Computed values

At the HSE06-D3(BJ)//r²SCAN+rVV10 level, the etch step (*O)Si(OH)3 + H2O(g) → *OH + Si(OH)4(g) (H2O breaking the last Si-O back bond; once the site has reacted with 2 H2O) on amorphous SiO2 with a surface concentration of 1.4 free –OH sites/nm² (at the Si that starts bonded to O at 1.61, O at 1.63, O at 1.63 and O at 1.63 Å, whose 1.63 Å bond breaks, 1.45 nm² cell) (remark: one patch of a glass that a learned potential made; one site of one small amorphous model; the reference surface relaxed to a lower form; the surface is metastable, as it has a lower form) shows a theoretical initial thin-slab band gap including surface states of 6.90 eV, a highest occupied level of the slab relative to the vacuum level before reaction of -8.82 eV, a lowest unoccupied level of the slab relative to the vacuum level before reaction of -1.91 eV, a theoretical gap between the highest occupied and lowest unoccupied levels of the thin slab at the TS, including surface states of 6.88 eV, a theoretical electronic gap of the thin product slab (surface states included, no gas-phase products present) of 6.79 eV and a highest occupied energy level of the slab relative to vacuum after the reaction step and removal of any gaseous product of -8.38 eV.

According to HSE06-D3(BJ)//r²SCAN+rVV10, the reaction Si-H* + WCl5 → Si-WCl4* + HCl (ligand exchange on a hydrogen-ended surface) on Si(100)-(2×1) with a monolayer of hydrogen (one H on every dimerized Si) (1.18 nm² cell) (remark: its k-points omit Γ, so the gap may be too wide) has a theoretical band gap of the thin slab before the reaction step (surface states included) of 2.12 eV, a highest occupied level of the slab relative to the vacuum level before the reaction of -5.50 eV, a slab LUMO energy relative to vacuum before the reaction step of -3.38 eV, a theoretical gap between the highest occupied and lowest unoccupied levels of the thin slab at the transition state (surface states included) of 0.95 eV, a theoretical final-state band gap Eg of the thin slab (with surface states, without any gas-phase product) of 1.14 eV and a highest occupied level of the slab relative to the vacuum level after the reaction and removal of any gaseous product of -5.75 eV.